Calculated properties

When Ni₂Pt₅ (I4/mmm, tetragonal) (+1% uniaxial strain along [110]) is calculated with HSE06 (remark: doubtful: the cells may be in different spin or electronic states, so their differences needn't come from the stated change), the net magnetic moment μ is 0.57 μ_B/atom.

When Fe₄LaBaO₇ (I4̄, tetragonal) is calculated with optB88-vdW, the max. atomic spin moment m_s is 3.657 μB.

We ran HSE06 on gamma-magnesium hydride and found that its theoretical bandgap energy is 4.73 eV.

When LaAuSb (P63/mmc) is calculated with LDA (remark: doubtful: it includes the strain energy of another functional's geometry), the enthalpy of formation is -0.98 eV/atom.

When ScCsS₂ (P6₃/mmc, hexagonal) is calculated with PBEsol, the average electron effective mass is 0.52 m_e.

When OsS₂Cl₁₂ (C2/m, monoclinic) (on the lattice of OsS2Br12) is calculated with vdW-DF-C09, the max. atomic spin moment m_s is 1.313 μB.

We ran r2SCAN on MgHg₃CdSe₅ (Imm2, orthorhombic) (remark: doubtful: the gap is so narrow that the bands may be inverted) and found that its average electron effective mass is 0.04 m_e.

When Lu5Se4S (I4/mmm) is calculated with PET-OMAD-S (machine-learned potential) (remark: without LO-TO splitting), the maximum zone-center phonon frequency (no LO-TO splitting) is 358 1/cm.

We ran PET-OMat-S (machine-learned potential) on Pb3Ge5Se2Te6 (Cm) and found that its enthalpy of formation is -0.23 eV/atom.

We ran r2SCAN on Na2SiSe3 (Cmc21) (-1% biaxial strain in the (001) plane) and found that its mean atomic volume is 27.2 A^3/atom.

We ran PBEsol on MnRh₂Se₆ (C2/m, monoclinic) and found that its density of electronic states g(E) within roughly 0.2 eV on either side of the Fermi level is 0.428 states/eV per atom, its spin polarisation in the vicinity of the Fermi level is -38.07 % and its max. atomic spin moment m_s is 1.787 μB.

When Ge2Cd2SeTe3 (P3m1) is calculated with LDA, the density of electronic states g(E) within roughly 0.2 eV on either side of the Fermi level is 0.217 states/eV per atom.

When HfAl₂CdO₆ (P6̄m2, hexagonal) is calculated with LDA, the enthalpy of formation is -2.41 eV/atom.

We ran r2SCAN on CaPb₂NAs (P4/mmm, tetragonal) and found that its enthalpy of formation is -0.14 eV/atom.

We ran LDA on GaIn₃Ir₄Ba₂ (P4̄m2, tetragonal) (remark: doubtful) and found that its density of electronic states g(E) within roughly 0.2 eV on either side of the Fermi level is 0.473 states/eV per atom.

When MoRu₂AlN₄ (P3m1, trigonal) is calculated with MACE-MPA-0 (machine-learned potential), the softest optical mode frequency at q = 0 (negative if unstable) is -83.87 1/cm.

We ran SevenNet-0+D3(BJ) (machine-learned potential) on BeZnSiGeAs4 (C2) (C2 order) and found that its G_VRH is 17.86 GPa, its Hill Young's modulus E_H is 49.05 GPa, its maximum zone-centre phonon frequency ω_max of the modelled cell is 460.8 1/cm, its relative energy E_rel (reference: I4̄ ordering) is -1.199 meV per atom, its Poisson's ratio (Voigt–Reuss–Hill average) is 0.373 and its longitudinal sound speed in the polycrystalline material is 4.269 km/s.

When potassium hexaiodotellurate (K₂TeI₆) (R3̄, rhombohedral) is calculated with optB88-vdW (remark: without LO-TO splitting), the maximum zone-center phonon frequency (no LO-TO splitting) is 153 1/cm.

We ran OFR2 on FeMnGe (P6₃/mmc, hexagonal) and found that its net magnetic moment μ is 0.90 μ_B/atom.

We ran MN12-SX on C₈H₄N₂Se₂ (P2₁/c, monoclinic) (at 1 GPa) and found that its theoretical direct gap E_g,dir is 3.651 eV.

We ran HSEsol on Ru₃Ag₂Co₂ (Cm, monoclinic) (remark: doubtful: it relaxed to a cell whose proportions differ from the given one's by over 8%) and found that its density of electronic states g(E) within roughly 0.2 eV on either side of the Fermi level is 0.479 states/eV per atom, its spin polarisation in the vicinity of the Fermi level is -20.32 % and its max. atomic spin moment m_s is 2.251 μB.

We ran N12 on Al₄InN₅ (Imm2, orthorhombic) and found that its average electron effective mass is 0.32 m_e.

We ran Stillinger-Weber (force field) on Zn₇CdS₆Se₂ (P3m1, trigonal) and found that its compression modulus is 81 GPa.

When C₂N₂Te₂ (P2₁2₁2₁, orthorhombic) (at 4 GPa) is calculated with rev-vdW-DF2 (remark: doubtful: two programs disagree under rev-vdW-DF2), the m_h* (harmonic average over directions) is 1.984 m_e.